Computed values

r2SCAN meta-GGA gives CaPtP2 (P2/m) a mean Bader basin volume V_Bader of Ca of 13.5 Å³, a mean Bader basin volume V_Bader of Pt of 24.6 Å³ and a mean Bader basin volume V_Bader of P of 21.0 Å³. r2SCAN meta-GGA predicts that tetragonal NiCu2Si (I-4m2, #119) has a CIE L* of 76, an a* of 3, a CIELAB yellow-blue coordinate b* of -2 and a C* (CIELAB color) of 3.